Calculated properties

Crystal  Symmetry  Theory  Formation energy [eV per atom]  measured
CuAu-ordered AgInSe2  P-4m2  PBEsol  -0.36  AgInSe2 (I-42d): formation enthalpy -241.8 kJ/mol
Ta3GeSn2  #156  PET-OMat-S (machine-learned potential)  0.41  -
Li2Cu2SeTe  #99  r2SCAN  -0.68  -
Ca4BiNbS8 (calcium bismuth niobium sulfide)  #12  PBE  -1.28  -